DFT results

Task: estimate the PBE result for BaRhAgAs2 (I-4m2, no. 119) (remark: doubtful).
Answer: lattice constant c 11.70 Å

Q: What does PBEsol give for HfTiAg (I4mm) (-0.5% biaxial strain in the (100) plane)?
A: The lattice constant c is 11.52 Å, the density is 10.22 g/cm³, the mean distance to the nearest neighbour is 2.839 Å, the shortest distance from Ag to its first shell of neighbours is 2.814 Å, the longest distance from Ag to its first shell of neighbours is 3.085 Å and the strain normal to the (100) plane is 0.469 %.

Q: What does PBEsol give for SrHfSb2Te2 (P4mm) (-2.25% biaxial strain in the (100) plane)?
A: The lattice constant c is 9.069 Å, the density is 7.839 g/cm³, the mean distance to the nearest neighbour is 3.029 Å, the shortest distance from Sr to its first shell of neighbours is 3.229 Å, the longest distance from Sr to its first shell of neighbours is 3.455 Å and the strain normal to the (100) plane is 2.391 %.

Task: estimate the PBEsol result for cinnabar-type mercury selenide ((10-10) in-plane biaxial strain of +3%).
Answer: lattice constant c 9.981 Å, density 8.860 g/cm³, mean distance to the nearest neighbour 2.542 Å, shortest distance from Hg to its first shell of neighbours 2.537 Å, longest distance from Hg to its first shell of neighbours 2.562 Å and strain normal to the (10-10) plane -2.778 %
In experiments on unstrained HgSe (F-43m), the density is 8.38 g/cm³.